1. cubic FeCu₅O₈ (F-43m): r2SCAN+U Λ50 (r2SCAN+U phonon BTE, 300 K) 114.9 nm, four-phonon scattering fraction for heat-carrying modes at 300 K from the Boltzmann transport equation with r2SCAN+U 4.0 %